DFT results

[PBEsol (partly with r2SCAN force constants) + T-matrix and Boltzmann transport] 4H-SiC in P63mc, Ga on C's site, 4H polytype, hexagonal (h) C site, charge +1, 2 unpaired electrons, no free-carrier scattering, 1e20 defects/cm³, averaged over directions (remark: the same calculation in r2SCAN missed its lab check on dopants that give free carriers; the defect's scattering is probably a little low; leaves out scattering by the defect's spin or reorientation; from a small supercell, whose images affect the defect strongly; sensitive to a small gap between the defect's levels): suppression of the phonon thermal conductivity at 300 K = 71 %, added lattice thermal resistivity Δ(1/κL) at 300 K = 5.7 m K/kW